Calculated properties

Nb₇P₄ [C2/m, monoclinic] / PBEsol / superconducting pairing gap 0.35 meV / relative width of the superconducting gap distribution 32 % / London penetration length 96 nm / superconducting coherence length 100 nm / phonon-enhanced Sommerfeld coefficient 21 mJ/(K² mol of formula units) / density of states at the Fermi level for both spins 0.53 per eV per atom